[DFT (LDA)] 1T-hafnium disulfide, nanosheet, thickness of 2 layers: electron affinity = 5.50 eV
[DFT (PBEsol)] ordered Zr0.5Ti0.5 (10-10) (P-3m1, no. 164), 5.3 Å thick: surface energy γ = 1.83 J/m^2